Calculated properties

| Compound | System | Method | Remark | Result |
|---|---|---|---|---|
| amorphous In-Ga-Zn oxide (In:Ga:Zn = 3:2:1) | O atom (bonded to 3 In and 1 Ga; 2.72 Å from the defect) at an O vacancy holding two H (charge +2; as one H on metal and a hydroxyl; the missing O was bonded to 2 In and 1 Ga; nearest metals In at 2.0 Å, In at 2.1 Å, Ga at 2.8 Å, Ga at 3.0 Å and Ga at 3.4 Å) | HSE06 on r2SCAN geometries | such values missed their lab check; a learned potential made the glass; the sign means little, as η is near 1 | quadrupole coupling C_Q of ¹⁷O 1.28 MHz |
| bare molybdenum (110) substrate | band of the symmetric Mo-O stretch of O bonded to C and two Mo (2 modes per cell) at the reacting site after the step Ru(dmbd)(CO)3 → Ru(dmbd)(CO)2* + CO* (dmbd = 2,3-dimethylbutadiene), in-plane cell area of 1.1 nm² | r2SCAN+rVV10 | the product may have lower forms | mean length of the stretching bonds 2.193 Å; Cartesian force constant between the bond's two atoms (along the bond) 6.2 eV/Å²; share of the named motion in the band 61 % |